{"compound": "Mg5Hg3", "space_group": "P63/mcm", "method": "DFT (r2SCAN)", "C11 [GPa]": 91.2, "C12 [GPa]": 34.5, "C13 [GPa]": 24.2, "C33 [GPa]": 78.8, "C44 [GPa]": 23.2}
{"compound": "Ge₂Mn₂Sr", "space_group": "I4/mmm", "method": "DFT (r2SCAN)", "C11 [GPa]": 142, "C12 [GPa]": 9.9, "C13 [GPa]": 35.0, "C33 [GPa]": 124, "C44 [GPa]": 54.2, "C66 [GPa]": 39.5}
{"compound": "Ta₃W₅", "space_group": "Im3̄m", "method": "DFT (r2SCAN)", "C11 [GPa]": 444, "C12 [GPa]": 192, "C44 [GPa]": 89.3}
{"compound": "BaO₆RuTe", "space_group": "P312", "method": "DFT (r2SCAN)", "C11 [GPa]": 207, "C12 [GPa]": 112, "C13 [GPa]": 53.0, "C33 [GPa]": 108, "C44 [GPa]": 33.7, "C15 [GPa]": -15.2}
{"compound": "Ba₃PTe", "space_group": "P2₁/m", "method": "r2SCAN+rVV10", "C46 [GPa]": 0.0}
{"compound": "Cl₄GaHg", "space_group": "P1̄", "method": "r2SCAN+rVV10", "C11 [GPa]": 24.6, "C12 [GPa]": 8.7, "C13 [GPa]": 7.8, "C22 [GPa]": 18.8, "C23 [GPa]": 8.0, "C33 [GPa]": 25.4}
{"compound": "GeTi₂", "space_group": "P4/nmm", "method": "DFT (r2SCAN)", "C11 [GPa]": 158, "C12 [GPa]": 130, "C13 [GPa]": 77.5, "C33 [GPa]": 296, "C44 [GPa]": 73.0, "C66 [GPa]": 117}
{"compound": "SrAl₂O₄ (strontium aluminate)", "space_group": "C2", "method": "DFT (r2SCAN)", "C46 [GPa]": 3.5}